{"compound": "unsupported 8-cation-layer Hf0.5Zr0.5O2 (-101) slab cleaved from the monoclinic P21/c phase", "system": "Hf and Zr on alternating planes, each surface covered with 3 HF per 35 Å² cell", "method": "r2SCAN+rVV10", "remark": "not checked against measurements", "change from the bulk in the spacing between cation layers 1 and 2 (counted from the surface, mean of both faces) [%]": -0.1, "change from the bulk in the spacing between cation layers 2 and 3 (counted from the surface, mean of both faces) [%]": 1.1, "change from the bulk in the spacing between cation layers 3 and 4 (counted from the surface, mean of both faces) [%]": 0.1, "change from the bulk in the spacing between cation layers 4 and 5 (counted from the surface, mean of both faces) [%]": 0.4}
{"compound": "antipolar Pbca HfO2 (211) slab in vacuum (5 cation layers)", "system": "Miller indices referred to a 10.0 × 5.2 × 5.0 Å cell, under +3% biaxial strain, clean surfaces", "method": "r2SCAN+rVV10", "remark": "this method missed its lab check", "change from the bulk in the spacing between cation layers 1 and 2 (counted from the face with the higher vacuum level) [%]": 0.1, "change from the bulk in the spacing between cation layers 2 and 3 (counted from the face with the higher vacuum level) [%]": -1.0, "change from the bulk in the spacing between cation layers 3 and 4 (counted from the face with the higher vacuum level) [%]": -0.4, "change from the bulk in the spacing between cation layers 4 and 5 (counted from the face with the higher vacuum level) [%]": 0.0}
{"compound": "a free-standing (111) film of 8 cation layers cut from monoclinic (P21/c) ZrO2", "system": "in-plane lattice relaxed, with areas as cut, bare", "method": "r2SCAN+rVV10", "remark": "this method missed its lab check", "change from the bulk in the spacing between cation layers 1 and 2 (counted from the surface, mean of both faces) [%]": 0.4, "change from the bulk in the spacing between cation layers 2 and 3 (counted from the surface, mean of both faces) [%]": 0.9, "change from the bulk in the spacing between cation layers 3 and 4 (counted from the surface, mean of both faces) [%]": 0.9, "change from the bulk in the spacing between cation layers 4 and 5 (counted from the surface, mean of both faces) [%]": 0.8}